r²SCAN run on MnRh2 [C2/m], on the lattice of MnPd2 finished: mean nearest-neighbour (NN) spacing = 2.702 Å, mean distance between the rhodium site and the 12 closest atoms = 2.768 Å
r²SCAN run on Li2CdSnSe2Te2 [C2], on the lattice of Li2CdGeSe2Te2 finished: mean nearest-neighbour (NN) spacing = 2.548 Å, mean distance between the tin site and the 4 closest atoms = 2.636 Å
r²SCAN run on cobalt monogermanide [Pnma, no. 62], in the CoSi lattice finished: mean nearest-neighbour (NN) spacing = 2.244 Å, mean distance between the germanium site and the 10 closest atoms = 2.479 Å
r2SCAN+D3(BJ) run on Th3Te3H3IBr2 [Cm, no. 8], in the Th3Se3H3IBr2 lattice finished: mean nearest-neighbour (NN) spacing = 2.701 Å, mean distance between the tellurium site and the 6 closest atoms = 3.116 Å
HSE run on rubidium iodate [R3m, no. 160] (remark: doubtful: two programs disagree under PBEsol) finished: mean nearest-neighbour (NN) spacing = 2.057 Å
r²SCAN run on Ti4Mg3 [P6/mmm, no. 191], in the Ti4Al3 lattice finished: mean nearest-neighbour (NN) spacing = 2.528 Å, mean distance between the magnesium site and the 12 closest atoms = 2.796 Å
r²SCAN run on Pd2NiIn4 [R-3m] finished: mean nearest-neighbour (NN) spacing = 2.651 Å, a-axis length = 4.166 Å, unit cell dimension c = 28.24 Å, mean radius of the first coordination shell around the indium site = 2.809 Å
r²SCAN run on CsLiZnSe2 [I-4m2, no. 119], in the CsLiZnS2 lattice finished: mean nearest-neighbour (NN) spacing = 2.688 Å, mean distance between the selenium site and the 4 closest atoms = 2.470 Å
GGA-PBEsol run on ordered Ba0.5Sr0.5NiSi [P4mm, no. 99], in the BaCaNi2Si2 lattice finished: mean nearest-neighbour (NN) spacing = 2.576 Å, mean distance between the strontium site and the 9 closest atoms = 3.195 Å
r2SCAN+D3(BJ) run on alpha-Bi2SeO5 [Aem2, no. 39], (001)-plane biaxial strain: +4.5%, cell clamped out of plane finished: mean nearest-neighbour (NN) spacing = 1.932 Å, shortest center-to-vertex distance in the Se coordination polyhedron = 1.695 Å, longest Se bond length in the first coordination shell = 1.726 Å
r²SCAN run on ordered Ba0.5Sr0.5AgAs [P-3m1, no. 164], in the BaSrAg2P2 lattice finished: mean nearest-neighbour (NN) spacing = 2.827 Å, mean distance between the arsenic site and the 3 closest atoms = 2.571 Å
r²SCAN run on NiCu [P-6m2, no. 187], in the PdCu lattice finished: mean nearest-neighbour (NN) spacing = 2.635 Å, mean distance between the nickel site and the 12 closest atoms = 2.667 Å
r²SCAN run on LaSc2AlN4 [R3m, no. 160], in the YSc2AlN4 lattice finished: mean nearest-neighbour (NN) spacing = 2.211 Å, mean distance between the lanthanum site and the 6 closest atoms = 2.464 Å
r2SCAN+rVV10 run on WMo2Se2Te4 [P-6m2, no. 187], (0001)-plane biaxial strain: -4.5%, cell clamped out of plane finished: mean nearest-neighbour (NN) spacing = 2.630 Å, shortest center-to-vertex distance in the W coordination polyhedron = 2.529 Å, longest W bond length in the first coordination shell = 2.529 Å
GGA-PBEsol run on SrTiGe [P4/nmm, no. 129], in the SrMnGe lattice finished: mean nearest-neighbour (NN) spacing = 2.777 Å, mean distance between the titanium site and the 4 closest atoms = 2.624 Å
r²SCAN run on CsYSeTe [R3m, no. 160], in the CsAcSeTe lattice finished: mean nearest-neighbour (NN) spacing = 3.312 Å, mean distance between the yttrium site and the 6 closest atoms = 3.143 Å
r²SCAN run on ordered Mg0.5Cd0.5GeP1.5As0.5 [P1, no. 1], uniaxially strained by +4.5% along [010], zero transverse strain finished: mean nearest-neighbour (NN) spacing = 2.432 Å, shortest center-to-vertex distance in the As coordination polyhedron = 2.464 Å, longest As bond length in the first coordination shell = 2.689 Å
r²SCAN run on ordered PbS0.6Se0.4 [R-3m, no. 166], uniaxially strained by -4.5% along [0001], zero transverse strain finished: mean nearest-neighbour (NN) spacing = 2.975 Å, shortest center-to-vertex distance in the S coordination polyhedron = 2.951 Å, longest S bond length in the first coordination shell = 2.956 Å
HSE run on ordered Sc0.25Ga0.25Al0.5N [Cmmm, no. 65], uniaxially strained by +1.5% along [100], zero transverse strain finished: mean nearest-neighbour (NN) spacing = 2.086 Å, shortest center-to-vertex distance in the Al coordination polyhedron = 2.099 Å, longest Al bond length in the first coordination shell = 2.124 Å
r²SCAN run on Zr2Ti3VO2 [Imm2], -3.6% uniaxial strain along [010], other dimensions held finished: mean nearest-neighbour (NN) spacing = 2.116 Å, shortest center-to-vertex distance in the Zr coordination polyhedron = 2.317 Å, longest Zr bond length in the first coordination shell = 2.317 Å
r²SCAN run on Ba2Rh [P-3m1, no. 164], in the Ba2Au lattice finished: mean nearest-neighbour (NN) spacing = 3.144 Å, mean distance between the rhodium site and the 6 closest atoms = 3.144 Å
r²SCAN run on NbAs [R3m], on the lattice of ZrAs finished: mean nearest-neighbour (NN) spacing = 2.735 Å, mean distance between the niobium site and the 6 closest atoms = 2.739 Å
HSE run on Cs2K2Mg4SbAs3 [I4mm], +1.5% biaxial strain in the (001) plane, other dimensions held finished: mean nearest-neighbour (NN) spacing = 3.047 Å, shortest center-to-vertex distance in the Sb coordination polyhedron = 2.909 Å, longest Sb bond length in the first coordination shell = 2.909 Å
r²SCAN run on Cd4Hg2S4TeSe [P1, no. 1], (001)-plane biaxial strain: +4.5%, cell clamped out of plane finished: mean nearest-neighbour (NN) spacing = 2.642 Å, shortest center-to-vertex distance in the Cd coordination polyhedron = 2.595 Å, longest Cd bond length in the first coordination shell = 2.881 Å
r²SCAN run on ZnTe [F-43m], +3% shear strain between [110] and [001] finished: mean nearest-neighbour (NN) spacing = 2.635 Å, shortest center-to-vertex distance in the Zn coordination polyhedron = 2.635 Å, longest Zn bond length in the first coordination shell = 2.661 Å
HSE run on CdPb3S3Se [R3m], on the lattice of MgPb3S3Se finished: mean nearest-neighbour (NN) spacing = 2.891 Å, mean distance between the cadmium site and the 6 closest atoms = 2.773 Å
HSE run on arsenopyrite-type iridium dinitride, (010)-plane biaxial strain: +2.4%, cell clamped out of plane finished: mean nearest-neighbour (NN) spacing = 1.631 Å, shortest center-to-vertex distance in the N coordination polyhedron = 1.426 Å, longest N bond length in the first coordination shell = 1.426 Å
r²SCAN run on ZrGa2 [P6/mmm, no. 191], shear strain of +3% between the [0001] and [11-20] directions finished: mean nearest-neighbour (NN) spacing = 2.558 Å, shortest center-to-vertex distance in the Ga coordination polyhedron = 2.361 Å, longest Ga bond length in the first coordination shell = 2.362 Å
HSE run on MgCu2SiSeTe3 [Cm, no. 8], in the MgCu2SiSTe3 lattice finished: mean nearest-neighbour (NN) spacing = 2.439 Å, mean distance between the selenium site and the 4 closest atoms = 2.426 Å
r²SCAN run on Mg3CuAg2 [P4/mmm], on the lattice of Mg3AuAg2 finished: mean nearest-neighbour (NN) spacing = 2.836 Å, mean distance between the copper site and the 8 closest atoms = 2.789 Å
r²SCAN run on InGa2Al3As4Sb2 [Cm, no. 8], uniaxially strained by +3% along [100], zero transverse strain finished: mean nearest-neighbour (NN) spacing = 2.538 Å, shortest center-to-vertex distance in the Sb coordination polyhedron = 2.607 Å, longest Sb bond length in the first coordination shell = 2.817 Å
HSE run on SnZrCl6 [R-3, no. 148], uniaxially strained by +1.6% along [0001], zero transverse strain finished: mean nearest-neighbour (NN) spacing = 2.523 Å, shortest center-to-vertex distance in the Zr coordination polyhedron = 2.474 Å, longest Zr bond length in the first coordination shell = 2.474 Å